compound, space group, system, method, remark, result
NbRhSi, Pnma, "gold on the rhodium site (Au_{Rh}), 1 in every 8 substituted", DFT-HSE06, doubtful: it includes the strain energy of another functional's geometry, ΔE_sub 2.20 eV
In₃N₂As, P3m1, -, DFT (LDA), -, calculated energy gap between occupied and unoccupied states 0.000 eV
V10MnCuSi4, I-42m, -, GAM, -, calculated energy band gap 0.00 eV
Cd5Zn2STe6, P1, "Bi substituting for Te (site 6 of 6), 1 in 12", DFT-PBEsol, doubtful, net spin magnetic moment per cell 0.120 μB; largest atomic spin magnetic moment 0.023 μB